Simulation summary

## bare Ru(10-10), ordered monolayer of the phosphonic acid C12H27O3P (R-PO(OH)2 → RPO3H* + ½ H2, R = dodecyl), 3.49 molecules per nm², 2 per cell
rev-vdW-DF2 results
gauche defect count of the molecular tails: 0 per cell
mean number of adsorbate–substrate bonds: 2 per molecule
average O–Ru bond length (molecule–surface): 2.09 Å

## bare Ag(111), ordered monolayer of the carboxylic acid C13H23F3O2 (R-COOH → RCOO* + ½ H2, R = 12,12,12-trifluorododecyl), 3.97 molecules per nm², 2 per cell
rev-vdW-DF2 results
gauche defect count of the molecular tails: 0 per cell
mean number of adsorbate–substrate bonds: 3 per molecule
average O–Ag bond length (molecule–surface): 2.39 Å

## pristine Pd(111), ordered monolayer of the amine C18H39N (R-NH2 → RNH2*, R = octadecyl), 4.36 molecules/nm², 2 per cell
rev-vdW-DF2 results
remark: r2SCAN+rVV10's magnetism here may be an artefact
gauche defect count of the molecular tails: 0 per cell
mean number of adsorbate–substrate bonds: 1 per molecule
average N–Pd bond length (molecule–surface): 2.19 Å

## pristine Cu(110), ordered monolayer of the amine C8H19N (R-NH2 → RNH2*, R = octyl), 4.46 molecules/nm², 2 per cell
rev-vdW-DF2 results
gauche defect count of the molecular tails: 0 per cell
mean number of adsorbate–substrate bonds: 1 per molecule
average N–Cu bond length (molecule–surface): 2.12 Å

## pristine W(110), ordered monolayer of the phosphonic acid C18H39O3P (R-PO(OH)2 → RPO3H* + ½ H2, R = octadecyl), 3.54 molecules/nm², 1 per cell
rev-vdW-DF2 results
gauche defect count of the molecular tails: 0 per cell
mean number of adsorbate–substrate bonds: 2 per molecule
average O–W bond length (molecule–surface): 2.15 Å

## bare GaN(10-10), ordered monolayer of the thiol C4H10S (R-SH → RS* + H*, R = butyl, H* on a surface anion), 2.43 molecules per nm², 2 per cell
rev-vdW-DF2 results
gauche defect count of the molecular tails: 0 per cell
mean number of adsorbate–substrate bonds: 1.5 per molecule
average S–Ga bond length (molecule–surface): 2.41 Å

## bare tetragonal SrTiO3(001), SrO-ended, ordered monolayer of the phosphonic acid C10H6F17O3P (R-PO(OH)2 → RPO3H* + H*, R = 1H,1H,2H,2H-perfluorodecyl, H* on a surface anion), 1.65 molecules per nm², 1 per cell
rev-vdW-DF2 results
remark: protons moved, so the layer isn't quite the equation's product
gauche defect count of the molecular tails: 1 per cell
mean number of adsorbate–substrate bonds: 5 per molecule
average O–Sr bond length (molecule–surface): 2.58 Å

## bare rutile SnO2(110), ordered monolayer of the phosphonic acid C8H19O3P (R-PO(OH)2 → RPO3H* + H*, R = octyl, H* on a surface anion), 2.33 molecules per nm², 1 per cell
rev-vdW-DF2 results
remark: sensitive to the slab's thickness; protons moved, so the layer isn't quite the equation's product
gauche defect count of the molecular tails: 0 per cell
mean number of adsorbate–substrate bonds: 2 per molecule
average O–Sn bond length (molecule–surface): 2.06 Å